DFT results

Compound; Space group; System; Theory; Result
ZrSeTe; P3m1; -; DFT-PBE; "DOS within ~0.2 eV of E_F 0.249 states/eV per atom; Fermi-surface average of v_F 4.216 10⁵ m/s"
Ba2TiNbO6; P4/mmm; Cl-on-O substitution (next to 1 Nb and 1 Ti), 8.33% Cl doping; optB88-vdW; DOS within ~0.4 eV of E_F 0.273 states/eV per atom